Computed values

Crystal, System, Functional, Remark, Vertical IE [eV], Adiabatic ionization potential [eV], Vertical electron affinity [eV], Electron affinity (adiabatic) [eV], E(neutral) − E(anion) at the anion's equilibrium geometry [eV]
gaseous SiMe2(NHtBu), name: (tert-butylamido)dimethylsilicon, CCSD(T)//ωB97X-D3(BJ), not checked against measurements, 6.50, 5.42, 0.31, 0.93, 1.67